Calculated properties

- HfGeO4 (C2/m): r²SCAN (remark: doubtful: it includes the strain energy of another functional's geometry) energy of formation -2.7 eV per atom
- alpha-Tl, under biaxial strain of -1% in the (0001) plane: r²SCAN density of states within about 0.2 eV of the Fermi level 0.410 states/eV per atom, mean Fermi velocity 11.57 10⁵ m/s, mean in-plane stress, positive in tension -0.531 GPa